DFT results

Within r2SCAN-D4/SMD//B3LYP-D4, aqueous acid attack by H3O⁺ on cluster-modeled SiO2 (Si(OSiH3)2F-OSiH3) with hydrolytic Si-O bond rupture (plus 3 explicit H2O, etchant conc. 1 M, proceeding associatively) (remark: this method missed its lab check; probably too high, as the hydronium must stay beside the bond) is found to have an activation free energy at 25 °C (largest rise from the reactants or any earlier minimum) of 101.5 kJ/mol and a decadic logarithm of the Eyring–Polanyi rate per bond in s⁻¹ at 25 °C with etchant at 1 mol dm⁻³ of -5.0.
the aqueous cleavage of the Si-Si bond of Si(BH3⁻)(SiH3)(OH)-SiH3 (a cluster model of silicon with boron) by OH⁻ (microsolvated by 3 extra waters, 1 mol/L etchant, direct reaction without forming an adduct, not the most favorable path found) was studied in r2SCAN-D4/SMD//B3LYP-D4 (remark: this method missed its lab check; continuum solvation is poor at so high a charge), where its activation free energy at 25 °C (largest rise from the reactants or any earlier minimum) equals 75.3 kJ/mol.
Within ωB97M-V/SMD//B3LYP-D4, the attack of HF in water that breaks the Ge-Ge bond of GeH(SiH3)2-GeH3 (a model cluster for SiGe) (3 extra explicit H2O, [etchant] = 1 M, direct route, no adduct) (remark: this method missed its lab check; ωB97M-V's barriers for Ge and SiGe are far above those from measured etch rates) is found to have an activation free energy at 25 °C (largest rise from the reactants or any earlier minimum) of 170.3 kJ/mol, a decadic logarithm of the Eyring–Polanyi rate per bond in s⁻¹ at 25 °C with etchant at 1 mol dm⁻³ of -17.0 and an Eyring log(k_2/M⁻¹ s⁻¹) per bond at 25 °C and infinite dilution of -17.0.
Within LC-ωPBE-D3(BJ)/SMD//B3LYP-D4, the aqueous cleavage of the Ga-P bond of Ga(OH)2(H2O)-PH2 (a cluster model of GaP) by acetic acid (3 further explicit waters, etchant at 1 mol/L, a path on which the metal first binds the new group) (remark: this method missed its lab check; the metal has fewer neighbors than in many solids, so may react far more easily than its film; the metal may hold too few waters; ωB97M-V's barriers on metals are below measured ones) is found to have an activation free energy at 25 °C (largest rise from the reactants or any earlier minimum) of 58.0 kJ/mol and a decadic logarithm of the Eyring–Polanyi rate per bond in s⁻¹ at 25 °C with etchant at 1 mol dm⁻³ of 2.6.
OH⁻ attack on Ge(SiH3)F2–H (molecular model of SiGe) in water with rupture of the Ge–H bond (plus 3 explicit H2O, etchant conc. 1 M, proceeding associatively) was studied in LC-ωPBE-D3(BJ)/SMD//B3LYP-D4 (remark: this method missed its lab check; rough, as its top isn't a saddle; ωB97M-V's barriers for Ge and SiGe are far above those from measured etch rates), where its activation free energy at 25 °C (largest rise from the reactants or any earlier minimum) equals 135.3 kJ/mol and its decadic logarithm of the Eyring–Polanyi rate per bond in s⁻¹ at 25 °C with etchant at 1 mol dm⁻³ equals -10.9.
Within ωB97M-V/SMD//B3LYP-D4, Si–O bond cleavage in Si(OH)2F-OSi(OH)3 (a cluster model of SiO2) by H3PO4 together with H3O⁺ in aqueous solution (3 extra explicit H2O, [preassociated etchant] = 1 M, associative mechanism) (remark: this method missed its lab check) is found to have an activation free energy at 25 °C (largest rise from the reactants or any earlier minimum) of 55.3 kJ/mol and a lg(k/s⁻¹) per bond from Eyring theory at 25 °C and c(preassociated etchant) = 1 mol/L of 3.1.
Within r2SCAN-D4/SMD//B3LYP-D4, the reaction of the F⁻ anion with SiH(GeH3)2–GeH3 (model compound for SiGe) that cleaves the Si–Ge linkage in water (plus 3 explicit H2O, etchant conc. 1 M, proceeding associatively) (remark: this method missed its lab check; ωB97M-V's barriers for Ge and SiGe are far above those from measured etch rates) is found to have an activation free energy at 25 °C (largest rise from the reactants or any earlier minimum) of 89.1 kJ/mol and a decadic logarithm of the Eyring–Polanyi rate per bond in s⁻¹ at 25 °C with etchant at 1 mol dm⁻³ of -2.8.
the aqueous oxidation of the Ge-Si bond of Ge(SiH3)(OH)2-SiH3 (a cluster model of SiGe) by H2O2 with F⁻ (3 further explicit waters, etchant at 1 mol/L, its parts already together, multistep oxidation) was studied in ωB97M-V/C-PCM//B3LYP-D4 (remark: this method missed its lab check; ωB97M-V's barriers for Ge and SiGe are far above those from measured etch rates), where its activation free energy at 25 °C (largest rise from the reactants or any earlier minimum) equals 70.2 kJ/mol and its lg(k/s⁻¹) per bond from Eyring theory at 25 °C and c(preassociated etchant) = 1 mol/L equals 0.5.
the aqueous cleavage of the Si-O bond of Si(OH)-O at a corner of the prism Si6O9, on the edge between its two triangles, whose other corners bear H (a cluster model of SiO2) by HF2⁻ (microsolvated by 3 extra waters, 1 mol/L etchant, associative route, not the most favorable path found) was studied in r2SCAN-D4/SMD//B3LYP-D4 (remark: this method missed its lab check), where its activation free energy at 25 °C (largest rise from the reactants or any earlier minimum) equals 46.0 kJ/mol.
Within ωB97M-V/C-PCM//B3LYP-D4, the aqueous cleavage of the Ge-O bond of GeH3-OH by H2O2 (keeping its O-O bond) (plus 3 explicit H2O, etchant conc. 1 M, proceeding associatively) (remark: this method missed its lab check) is found to have an activation free energy at 25 °C (largest rise from the reactants or any earlier minimum) of 94.6 kJ/mol and a decadic logarithm of the Eyring–Polanyi rate per bond in s⁻¹ at 25 °C with etchant at 1 mol dm⁻³ of -3.8.
the aqueous cleavage of the Si-O bond of Si(OH)3-OSiH3 (a cluster model of SiO2) by water (4 further explicit waters, in pure water, associative path) was studied in ωB97M-V/C-PCM//B3LYP-D4 (remark: this method missed its lab check), where its activation free energy at 25 °C (largest rise from the reactants or any earlier minimum) equals 99.0 kJ/mol and its log10 of the per-bond transition state theory rate in s⁻¹ at 25 °C in pure H2O equals -4.6.
Si-N bond scission by aqueous HF in Si(NHSiH3)(NH2)2-NHSiH3 (a model cluster for Si3N4) (plus 3 explicit H2O, etchant conc. 1 M, proceeding associatively) was studied in LC-ωPBE-D3(BJ)/SMD//B3LYP-D4 (remark: this method missed its lab check; probably overstates the barrier, as another protonated group would leave first; ωB97M-V's Si-N barriers are far below those from measured etch rates), where its activation free energy at 25 °C (largest rise from the reactants or any earlier minimum) equals 60.9 kJ/mol and its decadic logarithm of the Eyring–Polanyi rate per bond in s⁻¹ at 25 °C with etchant at 1 mol dm⁻³ equals 2.1.
the aqueous cleavage of the Si-O bond of SiF3-OB(OH)3⁻ (a cluster model of borosilicate glass) by HF2⁻ (3 further explicit waters, etchant at 1 mol/L, associative path) was studied in PBE0-D3(BJ)/SMD//B3LYP-D4 (remark: this method missed its lab check; continuum solvation is poor at so high a charge), where its activation free energy at 25 °C (largest rise from the reactants or any earlier minimum) equals 38.7 kJ/mol and its decadic logarithm of the Eyring–Polanyi rate per bond in s⁻¹ at 25 °C with etchant at 1 mol dm⁻³ equals 6.0.
Si–Si bond scission by OH⁻ in water for the silicon model cluster Si(SiH3)3–SiH3 (microsolvated by 3 extra waters, 1 mol/L etchant, associative route, not the most favorable path found) was studied in ωB97M-V/C-PCM//B3LYP-D4 (remark: this method missed its lab check), where its activation free energy at 25 °C (largest rise from the reactants or any earlier minimum) equals 74.7 kJ/mol.
the aqueous cleavage of the Si-Si bond of SiH2-SiH2 in the ring SiH2(SiH2)5 (a cluster model of amorphous silicon) by water (3 further explicit waters, in pure water, associative path) was studied in r2SCAN-D4/SMD//B3LYP-D4 (remark: this method missed its lab check), where its activation free energy at 25 °C (largest rise from the reactants or any earlier minimum) equals 120.4 kJ/mol and its log10 of the per-bond transition state theory rate in s⁻¹ at 25 °C in pure H2O equals -8.3.
Within ωB97M-V/C-PCM//B3LYP-D4, Si–O bond cleavage in SiF3-OSiH3 (a cluster model of SiO2) by H3PO4 together with H3O⁺ in aqueous solution (3 extra explicit H2O, [preassociated etchant] = 1 M, associative mechanism) (remark: this method missed its lab check; rough, as its top isn't a saddle) is found to have an activation free energy at 25 °C (largest rise from the reactants or any earlier minimum) of 66.4 kJ/mol and a lg(k/s⁻¹) per bond from Eyring theory at 25 °C and c(preassociated etchant) = 1 mol/L of 1.2.
the NH3-promoted aqueous hydrolysis of the Si-Si bond of Si(SiH3)F2-SiH3 (Si cluster model) (plus 3 explicit H2O, etchant conc. 1 M, proceeding associatively) was studied in r2SCAN-D4/SMD//B3LYP-D4 (remark: this method missed its lab check), where its activation free energy at 25 °C (largest rise from the reactants or any earlier minimum) equals 47.5 kJ/mol and its decadic logarithm of the Eyring–Polanyi rate per bond in s⁻¹ at 25 °C with etchant at 1 mol dm⁻³ equals 4.5.
Within PBE0-D3(BJ)/SMD//B3LYP-D4, Sn–O bond cleavage in Sn(CH3)(OH)2-OSn(OH)2CH3 (tin-oxo photoresist cluster model) by HF in aqueous solution (3 additional explicit water molecules, 1 M etchant, alternative to the lowest pathway found, incoming group binds to the metal first) (remark: this method missed its lab check; rough, as a constrained structure stands in for a saddle; the metal has fewer neighbors than in many solids, so may react far more easily than its film; the metal may hold too few waters; ωB97M-V's barriers on metals are below measured ones; forms with a further bridge, which can be much lower, were left out) is found to have an activation free energy at 25 °C (largest rise from the reactants or any earlier minimum) of 38.8 kJ/mol.
Within r2SCAN-D4/SMD//B3LYP-D4, the acetic acid-assisted cleavage of the Si-Si bond in the Si model cluster SiH(SiH3)2-SiH3 by HF in water (3 extra explicit H2O, [preassociated etchant] = 1 M, associative mechanism) (remark: this method missed its lab check) is found to have an activation free energy at 25 °C (largest rise from the reactants or any earlier minimum) of 124.0 kJ/mol and a lg(k/s⁻¹) per bond from Eyring theory at 25 °C and c(preassociated etchant) = 1 mol/L of -8.9.
Si–N bond cleavage in the silicon nitride cluster model Si(NH2)2(OH)-NHSiH3 by HF with H3PO4 in aqueous solution (3 additional explicit water molecules, 1 M preassociated etchant, alternative associative pathway, not the lowest path found) was studied in ωB97M-V/C-PCM//B3LYP-D4 (remark: this method missed its lab check; ωB97M-V's Si-N barriers are far below those from measured etch rates), where its activation free energy at 25 °C (largest rise from the reactants or any earlier minimum) equals 63.4 kJ/mol.
Ge-H oxidation of Ge(GeH3)(OH)2-H (Ge cluster model) by H2O2(aq) (3 additional explicit water molecules, 1 M etchant, single-step oxidation) was studied in LC-ωPBE-D3(BJ)/SMD//B3LYP-D4 (remark: this method missed its lab check; B3LYP-D4 and ωB97M-V disagree, so the saddle may be misplaced; ωB97M-V's barriers for Ge and SiGe are far above those from measured etch rates), where its activation free energy at 25 °C (largest rise from the reactants or any earlier minimum) equals 188.0 kJ/mol and its decadic logarithm of the Eyring–Polanyi rate per bond in s⁻¹ at 25 °C with etchant at 1 mol dm⁻³ equals -20.1.
Si–Ge bond oxidation in SiF3-GeH3 (SiGe cluster model) by aqueous H2O2 (stepwise oxidation mechanism, 3 additional explicit waters, etchant concentration 1 mol/L) was studied in r2SCAN-D4/SMD//B3LYP-D4 (remark: this method missed its lab check; ωB97M-V's barriers for Ge and SiGe are far above those from measured etch rates), where its activation free energy at 25 °C (largest rise from the reactants or any earlier minimum) equals 25.2 kJ/mol and its decadic logarithm of the Eyring–Polanyi rate per bond in s⁻¹ at 25 °C with etchant at 1 mol dm⁻³ equals 8.4.
Within PBE0-D3(BJ)/SMD//B3LYP-D4, the aqueous cleavage of the Si-C bond of Si(OH)3-CH2Cl (a cluster model of a low-k film, as made or after a plasma) by OH⁻ (plus 3 explicit H2O, etchant conc. 1 M, proceeding associatively) (remark: this method missed its lab check) is found to have an activation free energy at 25 °C (largest rise from the reactants or any earlier minimum) of 100.4 kJ/mol and a decadic logarithm of the Eyring–Polanyi rate per bond in s⁻¹ at 25 °C with etchant at 1 mol dm⁻³ of -4.8.
the aqueous cleavage of the Si-O bond of Si(OSiH3)3-OH (a cluster model of SiO2) by H2O2 (keeping its O-O bond) (3 further explicit waters, etchant at 1 mol/L, associative path) was studied in PBE0-D3(BJ)/SMD//B3LYP-D4 (remark: this method missed its lab check), where its activation free energy at 25 °C (largest rise from the reactants or any earlier minimum) equals 84.0 kJ/mol and its decadic logarithm of the Eyring–Polanyi rate per bond in s⁻¹ at 25 °C with etchant at 1 mol dm⁻³ equals -1.9.
the aqueous oxidation of the Ge-H bond of GeH(SiH3)F-H (a cluster model of SiGe) by peracetic acid (3 further explicit waters, etchant at 1 mol/L, multistep oxidation) was studied in r2SCAN-D4/SMD//B3LYP-D4 (remark: this method missed its lab check; B3LYP-D4 and ωB97M-V disagree, so the saddle may be misplaced; ωB97M-V's barriers for Ge and SiGe are far above those from measured etch rates), where its activation free energy at 25 °C (largest rise from the reactants or any earlier minimum) equals 61.7 kJ/mol and its decadic logarithm of the Eyring–Polanyi rate per bond in s⁻¹ at 25 °C with etchant at 1 mol dm⁻³ equals 2.0.
Within r2SCAN-D4/SMD//B3LYP-D4, the aqueous cleavage of the Ge-Si bond of Ge(GeH3)2(OH)-SiH3 (a cluster model of SiGe) by F⁻ (3 further explicit waters, etchant at 1 mol/L, direct path with no adduct) (remark: this method missed its lab check; ωB97M-V's barriers for Ge and SiGe are far above those from measured etch rates) is found to have an activation free energy at 25 °C (largest rise from the reactants or any earlier minimum) of 136.0 kJ/mol and a decadic logarithm of the Eyring–Polanyi rate per bond in s⁻¹ at 25 °C with etchant at 1 mol dm⁻³ of -11.0.
Within PBE0-D3(BJ)/SMD//B3LYP-D4, the aqueous cleavage of the Ti-O bond of Ti(OH)3-OTi(OH)3 (a cluster model of TiO2) by two HF (3 further explicit waters, etchant at 1 mol/L, its parts already together, a path on which the metal first binds the new group) (remark: this method missed its lab check; the metal has fewer neighbors than in many solids, so may react far more easily than its film; the metal may hold too few waters; ωB97M-V's barriers on metals are below measured ones; forms with a further bridge, which can be much lower, were left out) is found to have an activation free energy at 25 °C (largest rise from the reactants or any earlier minimum) of 40.8 kJ/mol and a lg(k/s⁻¹) per bond from Eyring theory at 25 °C and c(preassociated etchant) = 1 mol/L of 5.6.
the aqueous cleavage of the Si-Si bond of Si(SiH3)(NH2)(OH)-SiH3 (a cluster model of silicon with nitrogen) by water (3 further explicit waters, in pure water, associative path) was studied in ωB97M-V/C-PCM//B3LYP-D4 (remark: this method missed its lab check), where its activation free energy at 25 °C (largest rise from the reactants or any earlier minimum) equals 77.3 kJ/mol and its log10 of the per-bond transition state theory rate in s⁻¹ at 25 °C in pure H2O equals -0.8.
the reaction of the HF2⁻ anion with Ge(OH)3–OGeH3 (model compound for GeO2) that cleaves the Ge–O linkage in water (plus 3 explicit H2O, etchant conc. 1 M, proceeding associatively) was studied in ωB97M-V/C-PCM//B3LYP-D4 (remark: this method missed its lab check), where its activation free energy at 25 °C (largest rise from the reactants or any earlier minimum) equals 34.6 kJ/mol and its decadic logarithm of the Eyring–Polanyi rate per bond in s⁻¹ at 25 °C with etchant at 1 mol dm⁻³ equals 6.7.
Within PBE0-D3(BJ)/SMD//B3LYP-D4, Si–Ge bond oxidation in SiH3-GeH3 (SiGe cluster model) by aqueous H2O2 (stepwise oxidation mechanism, 3 additional explicit waters, etchant concentration 1 mol/L) (remark: this method missed its lab check; ωB97M-V's barriers for Ge and SiGe are far above those from measured etch rates) is found to have an activation free energy at 25 °C (largest rise from the reactants or any earlier minimum) of 120.7 kJ/mol and a decadic logarithm of the Eyring–Polanyi rate per bond in s⁻¹ at 25 °C with etchant at 1 mol dm⁻³ of -8.4.
Within ωB97M-V/SMD//B3LYP-D4, the aqueous reaction Si(OH)3-CH3 + H2O (Si–C cleavage, low-k organosilicate cluster model) (microsolvated by 3 additional waters, in pure water, associative channel) (remark: this method missed its lab check) is found to have an activation free energy at 25 °C (largest rise from the reactants or any earlier minimum) of 207.9 kJ/mol and a log10 of the per-bond transition state theory rate in s⁻¹ at 25 °C in pure H2O of -23.6.
Within ωB97M-V/C-PCM//B3LYP-D4, Si-C bond breaking by HF in the water-solvated Si(OSiH3)2(OH)-CH3 cluster model of a low-permittivity organosilicate (microsolvated by 3 extra waters, 1 mol/L etchant, associative route, not the most favorable path found) (remark: this method missed its lab check) is found to have an activation free energy at 25 °C (largest rise from the reactants or any earlier minimum) of 180.4 kJ/mol.